Simulation summary

V$_{5}$Cr$_{3}$ [R32] / LDA (VWN) (remark: doubtful: it includes the strain energy of another functional's geometry) / energy of mixing from Cr and V in the Pm-3n structure -5.118 meV/atom